Within PBE0-D3(BJ)//ωB97X-D3(BJ), the gas-phase dissociation As(iPr)Cl2 → AsCl2 + iPr (remark: not checked against measurements) is found to have a bond cleavage energy at 0 K of 2.41 eV.

Within rev-vdW-DF2, MoCl5 adsorbed on the W(110)(2×1)-O surface with O in threefold hollows at 1/2 ML (molecular adsorption, coverage 0.88 nm⁻²) (remark: at best metastable, as a reacted form is lower in r2SCAN+rVV10) is found to have a shortest adsorbate–surface Cl–W distance of 2.52 Å.

the reaction NH3* + Br* → NH2* + HBr* on Si-terminated tetragonal MoSi2(112) was studied in harmonic transition-state theory on optB88-vdW//rev-vdW-DF2 (remark: the same calculation in rev-vdW-DF2 missed its lab check on barriers; a lower minimum lies just before the saddle), where its log10 of the forward rate constant in s⁻¹ at 200 °C, per site at unit coverages equals 2.5, its log10 of the forward rate constant in s⁻¹ at 300 °C, per site at unit coverages equals 4.5 and its log10 of the forward rate constant in s⁻¹ at 400 °C, per site at unit coverages equals 5.9.

orthorhombic PdLa (space group Cmcm, no. 63) was studied in RPBE + Boltzmann transport (remark: the same calculation in r2SCAN missed its lab check), where its phonon-limited electron mean free path at 295 K along the a axis, calculated as ρλ divided by the phonon-limited resistivity equals 6.44 nm, its electron mean free path λ along b at 295 K, from the ρλ product and the phonon-limited resistivity equals 6.67 nm, its EMFP at 295 K, ∥ c (ρλ product / phonon-limited resistivity) equals 6.30 nm, its electron mean free path along [100], weighted by contribution to the current, at 295 K equals 6.90 nm, its b-axis electron mean free path at 295 K (current-weighted average) equals 6.90 nm and its electron mean free path along [001], weighted by contribution to the current, at 295 K equals 6.48 nm.

the conversion of H2O* + O* into 2 OH* on the Ir(111) slab was studied in optB88-vdW//rev-vdW-DF2 (remark: not checked against measurements), where its ΔE_rxn (species adsorbed separately) equals 0.48 eV.

Within LAK on r²SCAN geometries, an In atom (bonded to 5 O; to 6 O without the defect; 2.50 Å from the defect) at an O vacancy holding one H (charge +1; as H on metal; the missing O was bonded to 1 In and 2 Ga; nearest metals Ga at 1.9 Å, In at 2.5 Å, Ga at 2.9 Å, Ga at 2.9 Å and Ga at 3.3 Å) in a-InGaZnO (In:Ga:Zn = 1:4:1) (remark: such values missed their lab check, which had only other elements; a learned potential made the glass) is found to have a C_Q (e²qQ/h) of ¹¹⁵In of 271 MHz.

Within rev-vdW-DF2, the surface reaction C2H2(ad) → 2 CH(ad) on the Si-terminated (011) face of IrSi (lattice constants b < a < c) (remark: a much lower path may exist) is found to have a dTS(C–C) of the breaking bond of 1.89 Å, a ν_imag of the transition state (magnitude, slab frozen) of 461 1/cm, a net Bader charge on the adsorbate in the activated complex of -1.67 e and a zero-point vibrational energy correction to the forward reaction barrier of -0.09 eV.

Within rev-vdW-DF2, atomic O on C-precovered Ru(0001) (3.9 C/nm²) (in-plane cell area 1.02 nm²) (remark: the layer rearranges into a higher form than its reference, and a lower one may exist; the search may have missed a lower arrangement of the layer) is found to have a shortest O-Ru distance (adsorbate O, surface Ru) of 2.02 Å.

Within LAK on r²SCAN geometries, an In atom (bonded to 5 O; 2.60 Å from the defect) at interstitial H (charge -1; as a hydroxyl; nearest metals Ga at 2.6 Å, In at 2.6 Å, In at 2.6 Å, In at 2.7 Å and In at 3.2 Å) in amorphous In-Ga oxide (In:Ga = 1:1) (remark: such values missed their lab check, which had only other elements; a learned potential made the glass; it may ionize in a larger cell; metals trap two of the electrons, and in HSE06 such forms are almost never as stable as charge +1) is found to have a C_Q (e²qQ/h) of ¹¹⁵In of -222 MHz.

The adsorbed product of the step O-H* + O-Hf(MeCp)2(OMe)* → (O)2Hf(MeCp)2* + MeOH (earlier: Hf(MeCp)2Me(OMe) binds at O-H and loses Me as CH4) on a-SiO2 with OH coverage of 4.1 nm⁻² (areal coverage of 0.69 per square nanometer) was studied in r²SCAN on r²SCAN+rVV10 geometries (remark: one small patch, and a learned potential made the glass; the surface is metastable, as it has a lower form; the product may have lower forms), where its adsorption-induced vacuum level shift ΔE_vac (relative to the surface without adsorbate) equals -0.78 eV.

An ordered monolayer of the phosphonic acid C4H11O3P (R-PO(OH)2 → RPO3H* + H*, R = butyl, H* on a surface anion) on bare (001)-oriented monoclinic HfO2 surface was studied in optB88-vdW on rev-vdW-DF2 geometries (remark: this kind of calculation missed its lab check; at one density or more, includes a rearrangement of the surface; at one density or more, protons moved, so the layer isn't quite the equation's product), where its surface coverage giving the lowest energy per molecule, out of 2.53 and 3.79 equals 2.53 molecules/nm².

Within LAK on r²SCAN geometries, an O atom (bonded to 4 In; 2.98 Å from the defect) at interstitial H (charge -1; as H on metal; nearest metals In at 1.9 Å, In at 2.2 Å, In at 2.6 Å, In at 3.2 Å and In at 3.3 Å) in amorphous In-Ga-Zn oxide (In:Ga:Zn = 10:1:1) (remark: such values missed their lab check; a learned potential made the glass; usually not the lowest form at this charge) is found to have a C_Q(¹⁷O) of -1.53 MHz.

Within scalar-relativistic r²SCAN, an isolated neutral Xe–Hf atom pair (lowest electronic state found, interaction energy divided by the bare nuclear Coulomb repulsion) (remark: not checked against measurements) is found to have a Coulomb screening factor for atoms 0.9 Å apart of 0.00762, a Coulomb screening factor for atoms 1 Å apart of 0.00549 and a Coulomb screening factor for atoms 1.1 Å apart of 0.00401.

a shorted capacitor of tetragonal (P4mm) PbTiO3 (001) between Ir-ended IrAl(001) electrodes (17 cation planes thick, ending in TiO2, CsCl-type IrAl strained to fit the film, abrupt single-domain model) was studied in r²SCAN+rVV10 (remark: not checked against measurements), where its mean out-of-plane polar cation–anion displacement δz in the bulk crystal equals 0.41 Å.

Within r²SCAN-D4//PBE0-D3(BJ), the gas-phase reaction Te(OtBu)2 → Te(OH)(OtBu) + Me2C=CH2 (remark: not checked against measurements) is found to have an enthalpy of activation, ΔH‡, at T = 298 K for one step of 186.6 kJ/mol.

Within DD-PBE0 on HSE06 geometries, H_i in 4H-SiC (4H polytype, charge 0, spin 1/2, about C3v symmetry, nucleus: Si with 4 C at 1.88 to 1.89 Å, 3.95 Å from the atom with the most spin, mean of 3 alike) (remark: this charge is never the stable one; the isotropic part lacks core polarization) is found to have a ²⁹Si Fermi contact term of -29.5 MHz and an anisotropic HF interaction constant b for ²⁹Si (defined by A∥ = a + 2b) of -3.41 MHz.